Calculated properties

Within DFT-HSE06, Na₂ZnH₂O (Cmc2₁, no. 36) is found to have a calculated bandgap energy of 4.33 eV. MgAl₂TeSe₃ (P1, no. 1) was studied in AFQMC on cohesion (against r2SCAN+rVV10), where its cohesive energy correction ΔE_coh from AFQMC equals -0.08 eV/atom. Within DFT-r2SCAN, Li₃MgMn₄SiAs₃ (P4mm, no. 99) is found to have a magnetization M of 0.00 μB/atom. Within the learned potential PET-MAD, at its own relaxed structure and not DFT's, SrPtN2 (R-3m) is found to have a V0 (MLIP-relaxed structure) of 12.86 Å³/atom, an E_f (MLIP energies, MLIP-relaxed geometries) of -0.170 eV/atom and a formation energy with respect to competing phases, with relaxations and energies from the same ML interatomic potential of 426 meV per atom. TiMo₃B₈ (P6̄m2, no. 187) was studied in DFT-r2SCAN, where its density ρ equals 6.44 g/cm^3, its signed distance to the hull of all other phases (positive above) equals 29 meV per atom, its energy of cohesion equals 6.51 eV/atom and its electronic density of states at the Fermi level N(EF) equals 0.27 per eV per atom. MnFe (Pmmn, no. 59) was studied in DFT-r2SCAN, where its maximum local magnetic moment equals 3.31 μ_B, its saturation magnetic polarisation Js equals 0.00 T, its magnitude of the spin polarization at the Fermi level equals 0.00 % and its E(lowest non-FM order) − E(FM) equals -128 meV per magnetic atom. K₈Os₃Nb₅O₂₄ (Pm3̄m, no. 221) was studied in DFT-r2SCAN (remark: the magnetic order is undecided), where its maximum local magnetic moment equals 1.14 μ_B, its saturation magnetic polarisation Js equals 0.06 T and its E(lowest non-FM order) − E(FM) equals -126 meV per magnetic atom. Within DFT-r2SCAN, a (010)-oriented orthorhombic MgSiN₂ surface is found to have a surface energy γ of 2.16 J m-2. Cu2IrWRe2S8 (I-42m) was studied in DFT-r2SCAN, where its formation enthalpy equals -0.56 eV/atom. Within DFT-r2SCAN, Ir₂MnSn (Pmmm, no. 47) is found to have a formation enthalpy of -0.26 eV/atom. Within DFT-r2SCAN, a (010)-oriented Ba₃GaAs₃ surface (Pnma, no. 62) is found to have an ionization potential (IP) of 2.96 eV. Within DFT-r2SCAN, Ni3Ti-type HfPt₃ is found to have a formation enthalpy of -1.15 eV/atom. In the lab, it shows a formation enthalpy of -513 kJ/mol (298 K).